Calculated properties

formula	space group	system	theory	remark	result
a-InGaZnO (In:Ga:Zn = 1:1:4)	-	O atom (bonded to 4 Zn; 2.86 Å from the defect) at an O vacancy holding one H (charge -1; as H on metal; the missing O was bonded to 1 In and 2 Zn; nearest metals Zn at 1.6 Å, Zn at 1.8 Å, In at 1.8 Å, Zn at 2.8 Å and In at 2.9 Å)	LAK on r²SCAN geometries	such values missed their lab check; a learned potential made the glass; metals trap two of the electrons, and in HSE06 such forms are almost never as stable as charge +1	electric quadrupole coupling constant C_Q of the O-17 nucleus -2.85 MHz
Ta	#229	randomly distributed substitutional Ge on Ta sites, 6.0 defects per 100 lattice sites	GGA-PBEsol	-	rms displacement u$_{rms}$ of atoms from their lattice sites 0.06 angstrom; largest eigenvalue of the strain tensor relative to the volume-matched perfect crystal, in any cell, accurate to within 2 points 0.5 %
MgO	-	Na at the Mg position next to B at the Mg position (Na$_\text{Mg}$–B$_\text{Mg}$), charge +1, spin 1/2, about C1 symmetry, nucleus: Na with 6 O at 2.20 to 2.28 Å, part of the defect, 2.27 Å from the atom with the most spin	r²SCAN on HSE06 geometries	-	²³Na nuclear quadrupole coupling constant -2.50 MHz; net spin within the atom's Voronoi cell 0.002 electrons
α-Ga2O3	R-3c	Cr on Ga's site, neutral, 3 unpaired electrons, 1e20 defects/cm³	PBEsol (partly with r²SCAN force constants) + T-matrix and Boltzmann transport	the same calculation in r2SCAN missed its lab check; leaves out scattering by the defect's spin or reorientation	⟨τ$_{ph}$-def⁻¹⟩ at 1.5 THz (mass difference only) 0.018 ns⁻¹; ⟨τ$_{ph}$-def⁻¹⟩ at 2 THz (mass difference only) 0.062 ns⁻¹; ⟨τ$_{ph}$-def⁻¹⟩ at 3 THz (mass difference only) 0.43 ns⁻¹; ⟨τ$_{ph}$-def⁻¹⟩ at 4 THz (mass difference only) 2.9 ns⁻¹; ⟨τ$_{ph}$-def⁻¹⟩ at 6 THz (mass difference only) 7.4 ns⁻¹; ⟨τ$_{ph}$-def⁻¹⟩ at 8 THz (mass difference only) 10 ns⁻¹
homogeneous gas reaction MoCl$_{4}$ + SiCl$_{3}$ → MoCl$_{3}$ + SiCl$_{4}$ (abstraction route)	-	-	ωB97M-V//ωB97X-D3(BJ)	-	Eckart tunneling correction factor for the highest transition state at 100 °C 1; Eckart tunneling correction factor for the highest transition state at 200 °C 1; Eckart tunneling correction factor for the highest transition state at 300 °C 1; Eckart tunneling correction factor for the highest transition state at 400 °C 1
($\bar{1}$11) crystal plane of beta-phase ZrF$_{4}$, as a surface	-	reaction Zr* + 4 F* + 4 HCOOH(g) → Zr vacancy + Zr(HCOO)4(g) + 4 HF(g) at a top Zr atom (originally bonded to 6 F), A = 1.80 nm² per surface cell	RPBE//r²SCAN+rVV10	r2SCAN+rVV10 missed its lab check on which materials etch	overall reaction energy per removed atom 2.37 eV
gaseous CrCp(NH2)	-	name: amido(cyclopentadienyl)chromium	binary-encounter-Bethe (BEB) theory on G0W0 levels//ωB97X-D3(BJ)	not checked against measurements	total cross section for ionization by electron impact at 8 eV 0.0648 Å²; total cross section for ionization by electron impact at 10 eV 0.736 Å²; total cross section for ionization by electron impact at 12 eV 1.91 Å²; total cross section for ionization by electron impact at 15 eV 4.06 Å²; total cross section for ionization by electron impact at 20 eV 8.04 Å²; total cross section for ionization by electron impact at 30 eV 13.7 Å²
GaSb	F-43m	P on Sb's site at the Ga core of the 90° Shockley partial, Burgers vector 1/6⟨112⟩, line along ⟨110⟩, glide plane (111), core structure: glide set, with the double-period reconstruction, one defect per 17.3 Å of line	HSE06 on r²SCAN geometries	the same calculation in r2SCAN missed its lab check in Si; an electronic state is unsure	dislocation binding energy for a Fermi level 0.1 eV above the valence band maximum, positive if attractive 0.27 eV; dislocation binding energy for a Fermi level 0.68 eV above the valence band maximum, positive if attractive 0.27 eV
OH-terminated α-cristobalite SiO$_{2}$(101) bearing 4.9 single Si–OH groups per square nanometer	-	Sn atom (in C8H21N2Sn; bonded to 2 N and C, and to O of the surface) of the adsorbed product of the step O-H* + Sn(tBu)(NMe2)3 → O-Sn(tBu)(NMe2)2* + HNMe2, 0.61 nm⁻² coverage	r²SCAN on r²SCAN+rVV10 geometries	the product may have lower forms	ground-state q$_{Bader}$(Sn) 1.93 e; Sn Bader charge (core-hole state, incl. hole charge) 2.12 e; Bader electron gain ΔN of the adsorbate in response to core ionization (overestimates the transferred charge) 0.17
In-Zn-O in the amorphous phase (In:Zn at. ratio 5:1)	-	O atom (bonded to 3 In and 1 Zn; 3.36 Å from the defect) at an O vacancy holding one H (charge -1; as H on metal; the missing O was bonded to 3 In; nearest metals In at 1.9 Å, In at 2.0 Å, In at 3.4 Å, In at 3.5 Å and Zn at 3.5 Å)	LAK on r²SCAN geometries	such values missed their lab check; a learned potential made the glass; it may ionize in a larger cell; metals trap two of the electrons, and in HSE06 such forms are almost never as stable as charge +1	electric quadrupole coupling constant C_Q of the O-17 nucleus 2.22 MHz
gas-phase dissociative electron attachment e⁻ + Co(vtms)(CO)(NO) → Co(vtms)(NO)⁻ + CO	-	vtms: vinyltrimethylsilane	ωB97M-V//ωB97X-D3(BJ)	not checked against measurements; spin-contaminated	thermodynamic threshold energy at 0 K 0.29 eV
Mo	#229	randomly distributed substitutional Cr on Mo sites, 25.0 per 100 host sites, ferromagnetic initial configuration	GGA-PBEsol	from only two cells	electronic density of states at the Fermi energy, N(E$_{F}$) 0.64 states/(eV atom)
stibnite (Sb$_{2}$S$_{3}$)	-	vanadium at the Sb position, substitutional on Wyckoff site 4c, surrounded by 5 sulfur atoms at a mean 2.70 Å, atoms taken from and returned to the pure elements	HSE	a hybrid suits this metal reservoir poorly; not checked against measurements	defect formation energy at mid-gap -2.26 eV; ground-state defect charge for E$_{F}$ − E$_{V}$ = E$_{g}$/2 0.00 e; E$_{form}$ at the VBM (q = +2) -2.73 eV; E$_{form}$ at the VBM (q = +1) -2.71 eV; E$_{form}$ at the VBM (q = 0) -2.26 eV; E$_{form}$ at the VBM (q = -1) -1.33 eV
gaseous Ni(Me-amd)(HCOO)	-	Me-amd: N,N'-dimethylacetamidinate	r²SCAN-D4//ωB97X-D3(BJ)	spin-contaminated	spin-state energy of the triplet with respect to the singlet 17.3 kJ mol⁻¹
AlNi	#221	He interstitial (He$_\text{i}$), most stable position, referenced to gas-phase He	PBEsol on rescaled r²SCAN geometries	not checked against measurements	heat of solution without zero-point correction 4.66 eV; solution energy including r2SCAN zero-point energy 4.74 eV
amorphous InGaZnO$_{4}$ surface with 6.9 OH groups per nm²	-	band of the Ga-O stretch of O bonded to Ga and Ti (mixed with the Ti-O stretch of OH bonded to Ga and Ti; Ti-Cl stretch of Cl bonded to Ti; one mode per cell) at the reacting site after the step O-H* + TiCl4 → O-TiCl3* + HCl, A$_{cell}$ = 1.2 nm²	rev-vdW-DF2	such values missed their lab check in r2SCAN+rVV10; one small patch, and a learned potential made the glass; the product may have lower forms	ω$_{harm}$ 447 1/cm
the aqueous cleavage of the Zr-N bond of ZrF3-NHZr(OH)3 (a cluster model of the oxidised surface of a nitride of Zr) by acid hydrolysis with H3O⁺	-	3 further explicit waters, etchant at 1 mol/L, hydrolysis	ωB97M-V/SMD//B3LYP-D4	this method missed its lab check; the metal has fewer neighbors than in many solids, so may react far more easily than its film; the metal may hold too few waters; ωB97M-V's barriers on metals are below measured ones; forms with a further bridge, which can be much lower, were left out	overall free-energy barrier ΔG‡ (25 °C, largest climb from the reactants or any earlier minimum) 62.5 kJ mol⁻¹; log10 of the reaction rate per bond in 1/s from the Eyring equation at 25 °C with 1 M etchant 1.8
aqueous cleavage of the Ge-F bond of Ge(OH)3-F by F⁻	-	extra explicit waters: 3, etchant: 1 M, mechanism: associative	B3LYP-D4/C-PCM	this method missed its lab check	free energy rise between the two structures that determine the ωB97M-V barrier (25 °C) 26.2 kJ mol⁻¹
thermal ALD of NiSi on Ni/Si-terminated NiSi(010) (axes b < a < c) from NiCp2, then Si2Cl6, then H2	-	doses: 10 Pa for 2 s then 100 Pa for 10 s then 100 Pa for 10 s, with 5 s purges	a mean-field microkinetic model on rev-vdW-DF2 (worse than guessing on published processes)	this model missed its lab check; growth from the precursor alone may be false; the model has no sink for the precursor's carbon, so any that stays limits growth; saturation is unsure, as dense layers rebuild the surface; no growth of NiSi, with solid C favoured; that may be false, as this functional puts deposition too far uphill; not yet steady; a gap in growth may be false, as a full layer can jam in the model	net growth per cycle of nickel at a deposition temperature of 300 °C 0.044 atoms/nm²; net growth per cycle of silicon at a deposition temperature of 300 °C 0.045 atoms/nm²
tetragonal (P42/nmc) Hf0.25Zr0.75O2 with Si on 6.25% of the cation sites	-	stress-free, one quasi-random Zr23Hf7Si2O64 cell	LDA	not checked against measurements	average ion-clamped dielectric constant ε$_{∞}$ 5.35
a-InGaZnO (In:Ga:Zn = 5:1:6)	-	Zn atom (with a share of the trapped electrons; neighbours O at 1.93, 1.95 and 2.40 Å; nearest metal Ga at 2.42 Å; 1.56 Å from the defect) at an O vacancy with one H 2.0 Å away (charge -1; as H on metal; the missing O was bonded to 1 In, 1 Ga and 1 Zn; the metals nearest to the vacant site are Zn at 1.6 Å, Ga at 1.7 Å, In at 2.3 Å, Zn at 3.4 Å and In at 3.4 Å)	r²SCAN	such values missed their lab check; a learned potential made the glass; it may ionize in a larger cell; metals trap two of the electrons, and in HSE06 such forms are almost never as stable as charge +1	⁶⁷Zn quadrupolar coupling constant C_Q 32.9 MHz; η$_{Q}$ 0.36
amorphous phase of Ta$_{3}$N$_{5}$	-	reaction Ta-N + H2S → Ta-SH + H-N of one molecule with one Ta-N bond, at one 2.01 Å bond picked for a low transition state and as typical, with the attacked Ta bonded to 5 N, and the leaving N to 3 Ta at angles of 101° and 141° to the bond, in the product	r²SCAN+rVV10	a learned potential made the glass; other bonds change too; the molecule falls apart with no barrier; the attacked bond doesn't fully break	q$_{Bader}$(attacked Ta) 2.48 e; AIM charge on the departing nitrogen atom -1.54 e; Bader charge of the sulfur from the molecule -0.63 e; Bader effective charge of the H atom that undergoes transfer 0.40 e
bixbyite Y$_{2}$O$_{3}$	-	N at the O position next to Al at the Y position (N$_\text{O}$–Al$_\text{Y}$), charge +2, spin 1/2, on the Y site with 6 O at a mean 2.28 Å, about C1 symmetry, nucleus: Al with 3 O at 1.78 to 1.81 Å and 1 N at 1.92 Å, part of the defect, 1.92 Å from the atom with the most spin	r²SCAN on HSE06 geometries	-	net spin within the atom's Voronoi cell -0.002 electrons
In-Ga-O in the amorphous phase (In:Ga at. ratio 1:2)	-	In atom (bonded to 5 O; 3.65 Å from the defect) at an O vacancy holding two H (charge 0; as two H on metals; the missing O was bonded to 1 In and 2 Ga; nearest metals Ga at 2.0 Å, Ga at 2.2 Å, In at 2.3 Å, Ga at 2.8 Å and Ga at 3.5 Å)	r²SCAN	such values missed their lab check, which had only other elements; a learned potential made the glass	nuclear quadrupole interaction constant C_Q(¹¹⁵In) 323 MHz; η$_{Q}$ 0.79
bare InAs(110)	-	etch step CH3Cl(g) → CH3 (on 1 As) + Cl (on 1 In) (CH3Cl breaking its C-Cl bond), 1.57 nm² cell	r²SCAN+rVV10	charges from the smooth valence density	net charge of the gas-derived atoms at the transition state from Bader analysis -0.21 e; summed Bader partial charge of the atoms supplied by the gas (after reaction, before product desorption) -0.81 e
BP	#216	tensile axis ∥ [100], all other σ$_{ij}$ = 0	RPBE	-	tensile Cauchy stress σ at a strain of 1% 3.08 GPa; tensile Cauchy stress σ at a strain of 2.5% 7.69 GPa; tensile Cauchy stress σ at a strain of 5% 15.2 GPa; tensile Cauchy stress σ at a strain of 7.5% 22.6 GPa; tensile Cauchy stress σ at a strain of 10% 29.5 GPa; tensile Cauchy stress σ at a strain of 12.5% 36.0 GPa
single Ga atom on freestanding pristine monolayer 1H-WSe$_{2}$	-	-	HSE06+rVV10 on r²SCAN+rVV10 geometries	not checked against measurements	out-of-plane migration barrier through the layer, starting at the deepest site 3.45 eV
monoclinic ZrO2	P21/c	C on O's site next to Sc on Zr's site, charge +1, spin 1, on the O site with 3 Zr at a mean 2.09 Å, about C1 symmetry, nucleus: Zr with 6 O at 2.10 to 2.23 Å and 1 C at 2.37 Å, 2.37 Å from the atom with the most spin	PBEsol on HSE06 geometries	-	⁹¹Zr quadrupole coupling constant C$_{Q}$ -37.6 MHz; net spin within the atom's Voronoi cell 0.095 electrons
gaseous W(CO)4(py)⁻	-	anion of: tetracarbonyl(pyridine)tungsten	ωB97M-V//ωB97X-D3(BJ)	-	2S+1 (ground state) 2
gaseous Pt(PMe3)	-	name: (trimethylphosphine)platinum	G0W0@ωB97X-D3(BJ)//ωB97X-D3(BJ)	not checked against measurements	ionisation energy of occupied level 1, counted from the highest, degenerate levels grouped 7.1 eV; ionisation energy of occupied level 2, counted from the highest, degenerate levels grouped 7.2 eV; ionisation energy of occupied level 3, counted from the highest, degenerate levels grouped 8.2 eV; ionisation energy of occupied level 4, counted from the highest, degenerate levels grouped 11.5 eV; ionisation energy of occupied level 5, counted from the highest, degenerate levels grouped 12.2 eV; ionisation energy of occupied level 6, counted from the highest, degenerate levels grouped 13.9 eV
pair of neutral Lu and Ta atoms in vacuum	-	most stable electronic state found	scalar-relativistic r²SCAN	-	ΔE from the lowest to the next-lowest electronic configuration found at R = 0.4 Å 0.69 eV; ΔE from the lowest to the next-lowest electronic configuration found at R = 0.45 Å 0.13 eV; ΔE from the lowest to the next-lowest electronic configuration found at R = 0.8 Å 0.52 eV; ΔE from the lowest to the next-lowest electronic configuration found at R = 0.9 Å 0.90 eV; ΔE from the lowest to the next-lowest electronic configuration found at R = 1 Å 0.90 eV; ΔE from the lowest to the next-lowest electronic configuration found at R = 1.1 Å 0.93 eV
aqueous oxidation of the Si-H bond of Si(OSiH$_{3}$)(SiH$_{3}$)$_{2}$-H (a cluster model of silicon's native oxide) by H$_{2}$O$_{2}$ with NH$_{3}$	-	3 additional explicit water molecules, 1 M preassociated etchant, stepwise oxidation	ωB97M-V/SMD//B3LYP-D4	this method missed its lab check; probably too high, as this functional overestimates saddles with a long O-O bond	G(TS2) − G(separated reactants) for H–O bond making, Si–H and O–O bond breaking and H transfer at 25 °C 82.5 kJ mol⁻¹